Computed values

CoSiTa [#216] by AM05 => lowest optical phonon at the zone centre (negative if imaginary) 270.6 cm⁻¹
Al$_{3}$InP$_{2}$Sb$_{2}$ [#160], +0.5% biaxial strain in the (0001) plane by PBEsol => lowest optical phonon at the zone centre (negative if imaginary) 40.37 cm⁻¹
CuNi$_{2}$Pt$_{3}$ [#123] by PBEsol => lowest optical phonon at the zone centre (negative if imaginary) 67.94 cm⁻¹
HfO$_{3}$Zn [#148] by PBEsol => lowest optical phonon at the zone centre (negative if imaginary) 107.3 cm⁻¹, mean electronic relative permittivity 4.774, long-wavelength refractive index (mean over directions) 2.185, birefringence (extraordinary less ordinary index) -0.132